DFT results

hydroxylated wurtzite ZnO(0001) surface with 5.6 OH per nm² in bridge sites, surface Zn atom (bonded to 4 O; 1.3 Å below the adsorbate-free surface's top heavy atom; Zn-O 1.98 to 2.10 Å) beside the adsorbed product of the step OH* + AcOH → OAc* + H2O, adsorbed at a surface density of 0.92 × 10¹⁴ per cm²; r2SCAN ΔSCF on r2SCAN+rVV10 geometries (remark: the slab has an unscreened polarization field; the slab's own field lowers the top's lines by roughly 0.2 eV against the substrate's; the product may have lower forms); Zn 2p3/2 binding energy shift relative to the substrate peak: 0.75 eV; initial-state Zn 2p3/2 chemical shift referenced to the substrate signal: 0.53 eV